We ran rVV10 on Pt4Te3SSe4 [Cm] and found that its volume per atom is 23 A^3/atom.
We ran r2SCAN-L on Ti6AgAu [Pm-3] and found that its volume per atom is 17 A^3/atom.
When SrCd2PbTeSe3 [Pm] is calculated with r2SCAN, the volume per atom is 32 A^3/atom.
We ran r2SCAN on ordered Mg0.5Cd0.5Se [R3m] and found that its volume per atom is 28 A^3/atom.
We ran optPBE-vdW on Ca2PtAuP2 [P-6m2] ((001)-plane biaxial strain: +4.5%) and found that its volume per atom is 22 A^3/atom.
We ran PBEsol on W3VC2N2 [R-3m] and found that its volume per atom is 10 A^3/atom.
When Mo3S5Te [P3m1] is calculated with vdW-DF3-opt1, the volume per atom is 19 A^3/atom.
When SiCl3 [R-3] (at 4 GPa) is calculated with optPBE-vdW, the volume per atom is 24 A^3/atom.